Computed values

According to HISS, interstitial H in a-InGaZnO4 at a reduced density of 4.75 g/cm³ (EF at the CBM, referenced to ½H2) (remark: a learned potential made the glass; not checked against measurements) has a standard deviation over sites of the formation energy (charge +1) of 0.27 eV and a standard deviation over sites of the formation energy (charge -1, counting only the hydride at -1) of 0.38 eV.